Simulation summary

r²SCAN predicts that the (11-20) surface of ordered Mg0.5Cd0.5S in P3m1 (slab thickness = 6.1 Å) has a mean distance to the nearest neighbour of 2.421 Å, a distance between the film's outermost nuclei of 4.420 Å and a shortest distance between two atoms of 2.373 Å.

PBE predicts that the (11-20) surface of Ga3AlAs3Sb in P3m1 (slab thickness = 8.3 Å) has a mean distance to the nearest neighbour of 2.490 Å, a distance between the film's outermost nuclei of 7.248 Å and a shortest distance between two atoms of 2.442 Å.